| formula | symmetry | method | result |
|---|---|---|---|
| Li3NiMn3O8 (lithium nickel manganese oxide) | P-1 | r²SCAN+U | energy above the hull (EAH) 41 meV atom⁻¹; density ρ 4.40 g/cm³ |
| W2Cr3B4 (tungsten chromium boride) | P21/c | r²SCAN | tungsten 5d occupation number per atom 4.8; occupied W 5d band center relative to the Fermi level -4.18 eV; chromium 3d occupation number per atom 5.1; occupied Cr 3d band center relative to the Fermi level -2.96 eV; boron 2p occupation number per atom 2.6; occupied B 2p band center relative to the Fermi level -5.05 eV |